{"formula": "zinc-blende ZnS", "sg": "F-43m", "case": "+2% uniaxial strain along [001], other dimensions held", "xc": "r²SCAN", "E_strained − E_unstrained [meV atom⁻¹]": 2.593, "longitudinal stress in uniaxial tension (+) or compression (−) [GPa]": 2.105}
{"formula": "ordered Mg₀.₄Cd₀.₆S", "sg": "Imm2", "case": "ε_biax = +1% in the (100) plane", "xc": "r²SCAN", "E_strained − E_unstrained [meV atom⁻¹]": 1.421, "mean in-plane stress σ_∥ (positive = tensile) [GPa]": 0.938}
{"formula": "Rh3Zn2Sb", "sg": "P-3m1", "case": "+3% uniaxial strain along [11-20]", "xc": "GGA-PBEsol", "remark": "doubtful", "E_strained − E_unstrained [meV atom⁻¹]": 6.927}
{"formula": "AgCuMgSnTe4", "sg": "I-4", "case": "+2% uniaxial strain along [001], other dimensions held", "xc": "r²SCAN", "E_strained − E_unstrained [meV atom⁻¹]": 2.215, "longitudinal stress in uniaxial tension (+) or compression (−) [GPa]": 1.107}